First-principles data

PdNiGeSi (Pmn21) by DFT (PBE) (remark: doubtful: it includes the strain energy of another functional's geometry) -> formation enthalpy -0.31 eV atom⁻¹
In2Ga2AlSb5 (R3m) by BLYP (remark: doubtful: it includes the strain energy of another functional's geometry) -> formation enthalpy -0.20 eV atom⁻¹
AlGa5P3As3 (Cm) by DFT (PBEsol) -> formation enthalpy -0.37 eV atom⁻¹
Al6P2As3Sb (Cm) by DFT (PBE) -> formation enthalpy -0.46 eV atom⁻¹
Ti2Zn3Ge3 (C2/m) by DFT (PBE) (remark: doubtful: it includes the strain energy of another functional's geometry) -> formation enthalpy -0.21 eV atom⁻¹
Hf4CN (Cmmm) by DFT (PBEsol) -> formation enthalpy -1.05 eV atom⁻¹
AlNiPtAs (Pmn2_1) by DFT-LDA (remark: doubtful: it includes the strain energy of another functional's geometry) -> formation enthalpy -0.49 eV atom⁻¹
ordered Sn0.375Ge0.625 (R3) by r2SCAN meta-GGA -> formation enthalpy 0.21 eV atom⁻¹
ordered Ta0.5Nb1.5PN (Pm) by revTPSS (remark: doubtful: it includes the strain energy of another functional's geometry) -> formation enthalpy -0.99 eV atom⁻¹
ZrHfAl4C5 (R3m) by SevenNet-l3i5 (machine-learned potential) -> formation enthalpy -0.44 eV atom⁻¹
ordered Na2S0.5Se0.5 (P4/mmm) by DFT (PBEsol) -> formation enthalpy -1.05 eV atom⁻¹
Al6P2Sb3As (Cm) by DFT (PBEsol) (remark: doubtful: it includes the strain energy of another functional's geometry) -> formation enthalpy -0.28 eV atom⁻¹